crystal	case	theory	remark	¹⁷O C_Q [MHz]
am-InGaZnO₄	O atom (bonded to 2 Ga and 1 Zn at 1.80 to 2.06 Å), defect-free, melt-quenched sample 2	r2SCAN with semicore states	such values missed their lab check; a learned potential made the glass	5.60
amorphous In-Zn oxide (In:Zn = 1:3)	O atom (bonded to 1 In and 3 Zn; 3.06 Å from the defect) at an O vacancy holding one H (charge +1; as H on metal; the missing O was bonded to 3 In and 1 Zn; nearest metals Zn at 2.0 Å, In at 2.1 Å, In at 2.2 Å, In at 2.7 Å and Zn at 2.8 Å)	HSE06 on r2SCAN geometries	such values missed their lab check; a learned potential made the glass; the sign means little, as η is near 1	2.98